{"formula": "clean Ru(0001) vs. amorphous HfO2 with 6.7 OH/nm²", "case": "initial uptake of (cyclopentadienyl)tris(dimethylamido)hafnium with no inhibitor, precursor partial pressure 10 Pa", "xc": "transition-state theory on r2SCAN+rVV10 (no better than guessing on published processes)", "remark": "this method missed its lab check on sticking probabilities; first steps on ideal surfaces, not a film's selectivity; one patch of a glass that a learned potential made; this approach missed its lab check on selectivity; uptake on Ru(0001) may be too high", "log10 of the uptake rate on Ru(0001) over that on HfO2 (150 °C)": 0.0, "log10 of the uptake rate on Ru(0001) over that on HfO2 (250 °C)": 0.0, "log10 of the uptake rate on Ru(0001) over that on HfO2 (350 °C)": 0.0}